* TiAl2 (Pmmn): DFT-HSE06 density of states within about 0.2 eV of the Fermi energy 0.439 states/eV per atom
* Lu2NS (P63/mmc): DFT-PBEsol elastic tensor component C33 279.3 GPa, elastic tensor component C44 116.9 GPa, ν_VRH 0.208, polycrystalline P-wave velocity 5.163 km/s, isotropic aggregate VS 3.134 km/s, θD^el 410.8 K